1. [Pb(C₂H₃O₂)(H₂O)₃]⁺ dissolved in water, roughly square pyramidal, singlet, ligand bound by 2 carboxyl O; ligand, in any protonation state: acetate: ωB97M-V/SMD//B3LYP-D4 with no outer waters Pb partial atomic charge (IAO) 1.33 e, intrinsic atomic orbital charge on the acetate ligand -0.67 e, IAO charge per coordinated H2O (avg.) 0.11 e, IAO charge on the most positive H 0.427 e
2. [Pb(NH₃)₂(OH)(H₂O)]⁺ dissolved in water, distorted seesaw, singlet: ωB97M-V/SMD//B3LYP-D4 with no outer waters Pb partial atomic charge (IAO) 1.19 e, mean charge on an ammine (NH3) ligand from intrinsic atomic orbital analysis 0.20 e, IAO charge on the water ligand 0.07 e, hydroxo ligand charge q(OH) from IAO population analysis -0.67 e, IAO charge on the most positive H 0.418 e
3. [Pb(C₃H₂O₄)(H₂O)₃] in aqueous solution, distorted seesaw, singlet, ligand bound by 1 carboxyl O; ligand, in any protonation state: malonate: ωB97M-V/SMD//B3LYP-D4 with no outer waters Pb partial atomic charge (IAO) 1.37 e, intrinsic atomic orbital charge on the malonate ligand -1.52 e, IAO charge per coordinated H2O (avg.) 0.05 e, IAO charge on the most positive H 0.417 e
4. aqueous [Pb(C6H4O2)(H2O)2], distorted seesaw, singlet, ligand bound by 2 phenolic O; ligand, in any protonation state: catecholate: ωB97M-V/SMD//B3LYP-D4 with no outer waters Pb partial atomic charge (IAO) 1.24 e, intrinsic atomic orbital charge on the catecholate ligand -1.42 e, IAO charge per coordinated H2O (avg.) 0.09 e, IAO charge on the most positive H 0.421 e
5. [Pb(NH₃)(OH)(H₂O)₂]⁺ dissolved in water, distorted seesaw, singlet: ωB97M-V/SMD//B3LYP-D4 with no outer waters Pb partial atomic charge (IAO) 1.24 e, intrinsic atomic orbital charge on the ammonia ligand 0.22 e, IAO charge per coordinated H2O (avg.) 0.10 e, hydroxo ligand charge q(OH) from IAO population analysis -0.66 e, IAO charge on the most positive H 0.423 e
6. [Pb(HO₂)(H₂O₂)(OH)] in aqueous solution, distorted trigonal pyramidal, singlet, ligand bound by 1 O and 1 OH, protonated at O ×2 and coordinated O; ligand, in any protonation state: peroxide: ωB97M-V/SMD//B3LYP-D4 with no outer waters Pb partial atomic charge (IAO) 1.30 e, intrinsic atomic orbital (IAO) charge of the HO₂ ligand -0.69 e, intrinsic atomic orbital (IAO) charge of the H₂O₂ ligand -0.05 e, hydroxo ligand charge q(OH) from IAO population analysis -0.56 e, IAO charge on the most positive H 0.430 e